Simulation summary

1. Ag5Au5In (P-1): r²SCAN mean Bader basin volume (Ag) 17.2 Å³, mean Bader basin volume (Au) 19.8 Å³, mean Bader basin volume (In) 17.9 Å³
2. Rb8IBr4Cl3 (R-3m, no. 166): r²SCAN+rVV10 electron effective mass 0.40 m_e
3. Ba3Bi2O (Pbam, no. 55): r²SCAN+rVV10 mean Bader basin volume (Ba) 29.7 Å³, mean Bader basin volume (Bi) 50.5 Å³, mean Bader basin volume (O) 19.9 Å³
4. Mg5Pd6Ga (Immm, no. 71): r²SCAN electrons per atom (filled shells, Pd 4d) 9.6, band centre from the Fermi level (filled shells, Pd 4d) -3.33 eV, electrons per atom (filled shells, Ga 4s) 1.3, band centre from the Fermi level (filled shells, Ga 4s) -7.11 eV, electrons per atom (filled shells, Ga 4p) 2.7, band centre from the Fermi level (filled shells, Ga 4p) -3.42 eV
5. Ag2Au3 (P-1, no. 2): r²SCAN plasma frequency 7.57 eV, rms Fermi velocity 12.2 ×10⁵ m/s, resistivity times mean free path 10.8 ×10⁻¹⁶ Ω m², lowest plasma frequency 7.29 eV, highest plasma frequency 7.90 eV, resistivity times mean free path along best axis 10.0 ×10⁻¹⁶ Ω m²
6. LaZnAsSe (R-3m): r²SCAN+rVV10 field gradient Vzz (Se) 4.82 ×10²¹ V/m², field gradient's asymmetry (Se) 0.00
7. SrPtGa2 (Cmcm): r²SCAN colour CIELAB (L*) 80, colour CIELAB (a*) 0.00, colour CIELAB (b*) 15, colour CIELAB (C*) 15
8. Cu2HgSnS4 (Pmn21, no. 31): r²SCAN field gradient Vzz (Cu) -0.91 ×10²¹ V/m², field gradient's asymmetry (Cu) 0.96, quadrupole coupling size (Cu) 4.84 MHz, highest NQR line (Cu) 2.77 MHz, field gradient Vzz (Sn) 1.20 ×10²¹ V/m², field gradient's asymmetry (Sn) 0.98